compound & case & theory & remark & Rice-Wang change in work of separation per solute atom, solute left in its as-cleaved position (negative if embrittling) [eV] \\
\hline
W_Cu substitutional defect at the (101) symmetric [010]-tilt grain boundary in θ-CuAl2 & areal solute density 1/0.92 nm⁻² & PBEsol & not checked against measurements; a lower structure of the clean boundary exists & 0.57 \\